formula & symmetry & functional & result \\
\hline
triclinic C2H7N4SBr & P-1 & r2SCAN+rVV10 & field gradient Vzz (S) 21.1 ×10²¹ V/m²; field gradient's asymmetry (S) 0.60; quadrupole coupling size (S) 35.5 MHz; highest NQR line (S) 18.8 MHz; field gradient Vzz (Br) -5.93 ×10²¹ V/m²; field gradient's asymmetry (Br) 0.24 \\
orthorhombic Li2S2O6·2H2O & Pnma & r2SCAN+rVV10 & field gradient Vzz (Li) 0.145 ×10²¹ V/m²; field gradient's asymmetry (Li) 0.29; quadrupole coupling size (Li) 0.140 MHz; highest NQR line (Li) 0.071 MHz \\
monoclinic K2Y4Cu4Se9 & C2/m & DFT-r2SCAN & field gradient Vzz (K) -0.83 ×10²¹ V/m²; field gradient's asymmetry (K) 0.01; quadrupole coupling size (K) 1.21 MHz; highest NQR line (K) 0.605 MHz \\
ZrTiAl & P63/mmc & DFT-r2SCAN & field gradient Vzz (Zr) 2.14 ×10²¹ V/m²; field gradient's asymmetry (Zr) 0.00; quadrupole coupling size (Zr) 9.11 MHz; highest NQR line (Zr) 2.73 MHz; field gradient Vzz (Ti) 3.80 ×10²¹ V/m²; field gradient's asymmetry (Ti) 0.00 \\
rhombohedral ZnC2S2O6F6 & R-3 & r2SCAN+rVV10 & field gradient Vzz (S) -0.97 ×10²¹ V/m²; field gradient's asymmetry (S) 0.00; quadrupole coupling size (S) 1.63 MHz; highest NQR line (S) 0.814 MHz; field gradient Vzz (O) 12.9 ×10²¹ V/m²; field gradient's asymmetry (O) 0.24 \\
cubic Ca2Pd6B & Fm-3m & DFT-r2SCAN & field gradient Vzz (Ca) 0.00 ×10²¹ V/m²; field gradient Vzz (Pd) -5.63 ×10²¹ V/m²; field gradient's asymmetry (Pd) 0.00; quadrupole coupling size (Pd) 89.8 MHz; highest NQR line (Pd) 26.9 MHz; field gradient Vzz (B) 0.00 ×10²¹ V/m² \\
tetragonal Cu5AlP & P4/mmm & DFT-r2SCAN & field gradient Vzz (Al) -1.48 ×10²¹ V/m²; field gradient's asymmetry (Al) 0.00; quadrupole coupling size (Al) 5.24 MHz; highest NQR line (Al) 1.57 MHz; field gradient Vzz (P) 6.01 ×10²¹ V/m²; field gradient's asymmetry (P) 0.00 \\
YPt6Sn & P4/mmm & DFT-r2SCAN & field gradient Vzz (Y) 0.81 ×10²¹ V/m²; field gradient's asymmetry (Y) 0.00; field gradient Vzz (Sn) -0.92 ×10²¹ V/m²; field gradient's asymmetry (Sn) 0.00 \\
rhombohedral Na3CdIn3Br8 & R-3m & r2SCAN+rVV10 & field gradient Vzz (Na) 0.173 ×10²¹ V/m²; field gradient's asymmetry (Na) 0.20; quadrupole coupling size (Na) 0.435 MHz; highest NQR line (Na) 0.219 MHz; field gradient Vzz (Cd) 0.39 ×10²¹ V/m²; field gradient's asymmetry (Cd) 0.00 \\
Fe3Pd12Cu & P4/mmm & DFT-r2SCAN & field gradient Vzz (Cu) 0.43 ×10²¹ V/m²; field gradient's asymmetry (Cu) 0.00; quadrupole coupling size (Cu) 2.26 MHz; highest NQR line (Cu) 1.13 MHz \\
tetragonal Cs2NpS2Cl2 & I4/mmm & r2SCAN+rVV10 & field gradient Vzz (Cs) -2.88 ×10²¹ V/m²; field gradient's asymmetry (Cs) 0.01; quadrupole coupling size (Cs) 0.239 MHz; highest NQR line (Cs) 0.051 MHz; field gradient Vzz (S) 1.27 ×10²¹ V/m²; field gradient's asymmetry (S) 0.16 \\
hexagonal ScFeP & P-62m & DFT-r2SCAN & field gradient Vzz (Sc) 0.68 ×10²¹ V/m²; field gradient's asymmetry (Sc) 0.69; quadrupole coupling size (Sc) 3.60 MHz; highest NQR line (Sc) 0.733 MHz; field gradient Vzz (Fe) -2.98 ×10²¹ V/m²; field gradient's asymmetry (Fe) 0.43 \\
orthorhombic CaSc3S4 & Cmmm & DFT-r2SCAN & field gradient Vzz (Ca) 0.21 ×10²¹ V/m²; field gradient's asymmetry (Ca) 0.60; quadrupole coupling size (Ca) 0.203 MHz; highest NQR line (Ca) 0.042 MHz \\
orthorhombic Sc2GeS4 & Pnma & DFT-r2SCAN & field gradient Vzz (Ge) -14.2 ×10²¹ V/m²; field gradient's asymmetry (Ge) 0.06; quadrupole coupling size (Ge) 67.2 MHz; highest NQR line (Ge) 11.2 MHz \\
cubic TaSBr & F-43m & DFT-r2SCAN & field gradient Vzz (Ta) 12.4 ×10²¹ V/m²; field gradient's asymmetry (Ta) 0.00; quadrupole coupling size (Ta) 947 MHz; highest NQR line (Ta) 203 MHz; field gradient Vzz (S) -1.14 ×10²¹ V/m²; field gradient's asymmetry (S) 0.02 \\
rhombohedral La3MnPt8 & R3m & DFT-r2SCAN & field gradient Vzz (Mn) -3.18 ×10²¹ V/m²; field gradient's asymmetry (Mn) 0.00; quadrupole coupling size (Mn) 25.4 MHz; highest NQR line (Mn) 7.61 MHz \\
tetragonal SrPtCuGe2 & I-4m2 & DFT-r2SCAN & field gradient Vzz (Sr) -1.58 ×10²¹ V/m²; field gradient's asymmetry (Sr) 0.00; quadrupole coupling size (Sr) 11.6 MHz; highest NQR line (Sr) 1.94 MHz; field gradient Vzz (Cu) 0.84 ×10²¹ V/m²; field gradient's asymmetry (Cu) 0.00 \\
orthorhombic Cs2ZnTiSe4 & Fddd & r2SCAN+rVV10 & field gradient Vzz (Cs) 3.16 ×10²¹ V/m²; field gradient's asymmetry (Cs) 0.31; quadrupole coupling size (Cs) 0.262 MHz; highest NQR line (Cs) 0.056 MHz; field gradient Vzz (Zn) -2.25 ×10²¹ V/m²; field gradient's asymmetry (Zn) 0.02 \\
orthorhombic La12Pd5In & Immm & DFT-r2SCAN & field gradient Vzz (In) 2.92 ×10²¹ V/m²; field gradient's asymmetry (In) 0.52; quadrupole coupling size (In) 54.5 MHz; highest NQR line (In) 8.88 MHz \\
C7H12Cl3NO4 & P-1 & r2SCAN+rVV10 & field gradient Vzz (N) 2.69 ×10²¹ V/m²; field gradient's asymmetry (N) 0.25; quadrupole coupling size (N) 1.33 MHz; highest NQR line (N) 1.08 MHz \\
tetragonal Ga2Al2Sn & P4/mbm & DFT-r2SCAN & field gradient Vzz (Ga) -5.40 ×10²¹ V/m²; field gradient's asymmetry (Ga) 0.17; quadrupole coupling size (Ga) 22.3 MHz; highest NQR line (Ga) 11.2 MHz; field gradient Vzz (Al) -0.56 ×10²¹ V/m²; field gradient's asymmetry (Al) 0.66 \\
C10H12CoN2O6S & C2/c & r2SCAN+rVV10 & field gradient Vzz (N) -7.05 ×10²¹ V/m²; field gradient's asymmetry (N) 0.11; quadrupole coupling size (N) 3.48 MHz; highest NQR line (N) 2.71 MHz; field gradient Vzz (Co) 13.6 ×10²¹ V/m²; field gradient's asymmetry (Co) 0.38 \\
hexagonal ZrV3S6 & P6322 & DFT-r2SCAN & field gradient Vzz (Zr) -8.48 ×10²¹ V/m²; field gradient's asymmetry (Zr) 0.00; quadrupole coupling size (Zr) 36.1 MHz; highest NQR line (Zr) 10.8 MHz; field gradient Vzz (S) 1.63 ×10²¹ V/m²; field gradient's asymmetry (S) 0.80 \\
Fr4NaCl5 & R-3m & r2SCAN+rVV10 & field gradient Vzz (Na) 0.71 ×10²¹ V/m²; field gradient's asymmetry (Na) 0.00; quadrupole coupling size (Na) 1.79 MHz; highest NQR line (Na) 0.894 MHz \\